{"formula": "Sm2Mo4O15", "sg": "P-1", "xc": "DFT-r2SCAN", "effective mass m_n* for electrons 8° away from the c axis [m₀]": 12, "electron effective mass m* along a direction tilted 17° from the reciprocal axis a* [m₀]": 23}
{"formula": "Rb4Ce3ScTe8", "sg": "R-3m", "xc": "r2SCAN+rVV10", "net magnetic moment μ [μB per atom]": 0.0}
{"formula": "Sr3Mg2Ag4", "sg": "C2/m", "xc": "DFT-r2SCAN", "ΔE_f [eV/atom]": -0.2}
{"formula": "Zr2AgGe2", "sg": "P4/mbm", "xc": "DFT-r2SCAN", "real part of the dielectric function at 633 nm": 9.6, "imaginary relative permittivity (2nk) at 633 nm": 18}
{"formula": "Mg2PtGe2", "sg": "C2/m", "xc": "DFT-r2SCAN", "imaginary dielectric function ε_2 (interband only) at 3 eV": 18, "imaginary dielectric function ε_2 (interband only) at 5 eV": 7.2}
{"formula": "Cr2C", "sg": "P-3m1", "xc": "DFT-r2SCAN", "largest local spin moment inside an integration sphere [μ_B]": 1.29}
{"formula": "C18H18N4O8S2Zn", "sg": "P-1", "xc": "r2SCAN+rVV10", "distance between the nearest nitrogen and zinc atoms [Å]": 2.11}
{"formula": "Y2Mo2O7", "sg": "I41/a", "xc": "r2SCAN+U", "V_zz(Y) [×10²¹ V/m²]": -10.9, "EFG asymmetry (Y)": 0.69, "V_zz(Mo) [×10²¹ V/m²]": 11.9, "EFG asymmetry (Mo)": 0.56, "Mo NQCC (absolute value) [MHz]": 6.32, "highest Mo NQR frequency [MHz]": 1.80}
{"formula": "YZnAsS", "sg": "R-3m", "xc": "DFT-r2SCAN", "E(VB) − E(VB−1) [eV]": 0.09}
{"formula": "Ba2Rh5Si4", "sg": "Fmmm", "xc": "DFT-r2SCAN", "rigidity modulus [GPa]": 48.3, "modulus of elasticity [GPa]": 127, "Poisson's ratio (μ)": 0.32, "crystallographic density D_x [g cm⁻³]": 7.22, "bulk modulus [GPa]": 113, "universal elastic anisotropy index": 1.1}
{"formula": "Sc2Pt2Al3Si", "sg": "Cm", "xc": "DFT-r2SCAN", "avg. Bader charge (Sc) [e]": 1.58, "avg. Bader charge (Pt) [e]": -3.44, "avg. Bader charge (Al) [e]": 1.37, "avg. Bader charge (Si) [e]": -0.39}
{"formula": "Nb5PdAu4", "sg": "P4/mmm", "xc": "DFT-r2SCAN", "rigidity modulus [GPa]": 72.0, "modulus of elasticity [GPa]": 192, "Poisson's ratio (μ)": 0.34, "crystallographic density D_x [g cm⁻³]": 13.2, "bulk modulus [GPa]": 193, "universal elastic anisotropy index": 1.3}
{"formula": "C3H9N9O", "sg": "P21", "xc": "r2SCAN+rVV10", "C 2p orbital occupancy per atom": 1.8, "normalized first moment of the occupied C 2p projected density of states about the VBM [eV]": -6.84, "H 1s orbital occupancy per atom": 0.5, "normalized first moment of the occupied H 1s projected density of states about the VBM [eV]": -8.06, "O 2p orbital occupancy per atom": 4.7, "normalized first moment of the occupied O 2p projected density of states about the VBM [eV]": -3.54}
{"formula": "Fr2NaAmCl6", "sg": "Fm-3m", "xc": "r2SCAN+rVV10", "net magnetic moment μ [μB per atom]": 0.6}
{"formula": "C10H13BrO4S", "sg": "P-1", "xc": "r2SCAN+rVV10", "effective hole mass at 14 degrees from the direction perpendicular to the a–c plane [m₀]": 5.9, "effective mass of holes at 8° to the a-axis [m₀]": 7.3, "m* of holes at 12° from the c-axis [m₀]": 26}
{"formula": "PuO2(SO4) (plutonyl sulfate)", "sg": "P2_1/c", "xc": "r2SCAN+U", "V_zz(S) [×10²¹ V/m²]": -0.80, "EFG asymmetry (S)": 0.60, "S NQCC (absolute value) [MHz]": 1.34, "highest S NQR frequency [MHz]": 0.708}
{"formula": "ZnMnF5", "sg": "P2_1/c", "xc": "r2SCAN+U", "largest local spin moment inside an integration sphere [μ_B]": 3.25, "ΔE (lowest non-altermagnetic order minus lowest altermagnetic order) [meV per magnetic atom]": -0.5}
{"formula": "CuGe3P4", "sg": "Pmn21", "xc": "DFT-r2SCAN", "C44 [GPa]": 39.1, "C55 [GPa]": 48.9, "C66 [GPa]": 55.3}
{"formula": "SrPaMoO6", "sg": "P-31c", "xc": "DFT-HSE06", "calculated bandgap energy [eV]": 1.5}
{"formula": "VMoGaC", "sg": "P-6m2", "xc": "DFT-r2SCAN", "unscreened Drude ħω_p [eV]": 3.95, "lowest of the three principal unscreened plasma energies [eV]": 1.54, "energy of the lowest-lying plasmon [eV]": 19.91, "solar absorptivity of the opaque material [%]": 46, "daylight transmittance of a 10 nm film [%]": 23, "spectral width of the indefinite-permittivity range [eV]": 0.01}
{"formula": "V4Ga3Al2", "sg": "C2/m", "xc": "DFT-r2SCAN", "remark": "metallic, and in good metals electrons carry most of the heat", "bulk-to-shear modulus ratio": 1.56, "longitudinal sound velocity v_L [km/s]": 5.95, "transverse sound velocity [km/s]": 3.49, "mean acoustic wave velocity [km/s]": 3.87, "Θ_D [K]": 473, "κ_min [W/(m·K)]": 1.2}
{"formula": "Ti4Nb2C3P3", "sg": "C2/c", "xc": "DFT-r2SCAN", "C44 [GPa]": 193, "C55 [GPa]": 193, "C66 [GPa]": 117, "C15 [GPa]": 0.4, "C25 [GPa]": -0.4, "C35 [GPa]": 0.4}
{"formula": "Mg8IrAg2", "sg": "C2/m", "xc": "DFT-r2SCAN", "avg. Bader charge (Mg) [e]": 1.44, "avg. Bader charge (Ir) [e]": -5.34, "avg. Bader charge (Ag) [e]": -3.09}
{"formula": "Pa3N4Se", "sg": "P4/mmm", "xc": "DFT-r2SCAN", "⟨V_Bader⟩(Pa) [Å^3]": 17.6, "⟨V_Bader⟩(N) [Å^3]": 12.2, "⟨V_Bader⟩(Se) [Å^3]": 29.0}